Simulation summary

Crystal & Symmetry & Case & Method & Nearest-neighbor Ba-N distance (charge state -1) [Å] & off-center displacement of Ba (charge state -1) [Å] \\
\hline
ordered Sc₀.₁₂₅Al₀.₈₇₅N & Cm, No. 8 & barium on the scandium site (Ba(Sc)), alloy with ordered site occupancies & DD-RSH-CAM & 2.36 & 0.20 \\